Simulation summary

Compound, Case, Theory, Remark, Gain of s electrons in the atom's sphere (relative to the same atom without the defect)
amorphous InGaZnO₄ generated with a cooling rate of 3 K/ps, "Ga atom (with a share of the trapped electrons; neighbours O at 1.88, 1.90 and 1.91 Å; nearest metal In at 2.66 Å; 3.06 Å from the defect) at interstitial H (charge -1; as a hydroxyl; nearest metals Ga at 2.4 Å, Zn at 2.5 Å, Zn at 2.9 Å, Zn at 2.9 Å and Ga at 3.1 Å)", r2SCAN, "a learned potential made the glass; metals trap two of the electrons, and in HSE06 such forms are almost never as stable as charge +1", 0.05